Calculated properties

At the LDA level, a tetragonal MgAgCu₂(100) slab [I4̄m2, tetragonal] (3.8 Å slab) (remark: doubtful: it includes the strain energy of another functional's geometry) shows a surface energy per unit area of 1.3 J m⁻². At the MACE-MPA-0 (machine-learned potential) level, Ca3S5O [Imm2] (remark: doubtful: the cell and its end members may not have kept one structure) shows a ΔH_mix relative to CaO₂ (Immm) and CaS₂ (Immm) of -16.49 meV/atom. At the PBEsol level, tetragonal Pr₂Fe₂O₃Se₂ [I4/mmm, tetragonal] shows a net spin moment of 1.2 μ_B/atom. At the r2SCAN level, a tetragonal Ti₂Ni₂CuAl₅(100) slab [P4/mbm, tetragonal] (4.3 Å slab) shows a surface energy per unit area of 2.1 J m⁻². At the LDA level, a hexagonal Y₃NiSn₅(101̄0) slab [P6̄2m, hexagonal] (6.6 Å slab) (remark: doubtful: it includes the strain energy of another functional's geometry) shows a surface energy per unit area of 0.7 J m⁻². According to rVV10, an ultrathin sheet of monoclinic HfZr₂TiS₈ [Pm, monoclinic] (2-layer slab) has a conduction band minimum below the vacuum level of 5.7 eV. At the r2SCAN level, a tetragonal SrRhAuGa₂(110) slab [P4/nmm, tetragonal] (4.4 Å slab) shows a mean nearest-neighbour distance of 2.615 Å, a geometric slab thickness excluding atomic radii of 2.634 Å and a shortest interatomic distance d_min of 2.452 Å. According to HISS+SOC, the (100) surface of CdHg2STe2 [Imm2] (11.2 Å film) has a conduction band minimum below the vacuum level of 4.3 eV.